Computed values

the gas-phase reaction Y(nPr)3 → Y(nPr)2 + nPr was studied in ωB97M(2)//PBE0-D3(BJ) (remark: not checked against measurements), where its bond dissociation enthalpy, ΔH_298 equals 278.4 kJ mol⁻¹.
the gas-phase reaction AlEt3(NH3) → AlEt3 + NH3 was studied in ωB97M-V//PBE0-D3(BJ) (remark: this method missed its lab check), where its bond dissociation enthalpy, ΔH_298 equals 98.4 kJ mol⁻¹, its reaction Gibbs energy, ΔrG, at T = 298 K and p = 1 bar equals 56 kJ mol⁻¹, its reaction Gibbs energy, ΔrG, at T = 500 K and p = 1 bar equals 27 kJ mol⁻¹ and its reaction Gibbs energy, ΔrG, at T = 700 K and p = 1 bar equals -1 kJ mol⁻¹.